Simulation summary

* gallium nitride, nitrogen-on-gallium antisite, charge +3, spin 1/2, about Cs symmetry, nucleus: Ga with 4 N at 1.92 to 1.95 Å, 1.92 Å from the atom with the most spin, mean of 2 alike: HSE06 hybrid DFT ⁶⁹Ga quadrupolar coupling constant C_Q -10.4 MHz, quadrupole asymmetry parameter 0.39, Voronoi spin population of the atom -0.004 electrons, integrated s spin density inside the atomic PAW sphere -0.006 electrons, l = 1 component of the spin population in the atom's PAW sphere -0.011 electrons, integrated d spin density inside the atomic PAW sphere 0.010 electrons
* monoclinic gallium oxide, vacancy on the gallium sublattice, charge -1, spin 1, on the Ga site with 4 O at a mean 1.84 Å, about C2h symmetry, nucleus: Ga with 6 O at 1.93 to 2.10 Å, 3.47 Å from the atom with the most spin, mean of 2 alike: PBEsol on HSE06 geometries ⁶⁹Ga quadrupolar coupling constant C_Q 12.3 MHz, Voronoi spin population of the atom -0.001 electrons